DFT results

LDA run on MgO, (0001) film, thickness ≈ 11 Å, Ni substituted for the outermost Mg finished: net magnetization = 0.4 Bohr magnetons per atom
PBEsol run on CeCu2Ge2 (I4/mmm) finished: net magnetization = 0.1 Bohr magnetons per atom